At the dielectric-dependent range-separated hybrid r2SCAN level, a neighbouring Fe_W + O_Se defect pair in a free-standing 2H-WSe₂ monolayer (remark: a charge is only barely stable; such values missed their lab check) shows a transition level above valence band (-1/-2) of 2.45 eV, a transition level below conduction band (-1/-2) of 0.13 eV and a transition level relative to the vacuum level (-1/-2) of -3.32 eV.
According to PBEsol on r2SCAN geometries, vacancy-assisted Ni migration in gold dialuminide (AuAl₂) in Fm3̄m (on Al's site, paired with a vacancy of Al) (remark: the same calculation in r2SCAN missed its lab check; an upper bound) has an activation energy of diffusion at a fixed vacancy concentration of 0.65 eV.